Simulation summary

r2SCAN gives O at the Σ5 (001) twist grain boundary in fcc Rh (optimal segregation site, A = 0.72 nm² per solute atom) a site volume of the O solute from Voronoi tessellation of 11.2 Å3.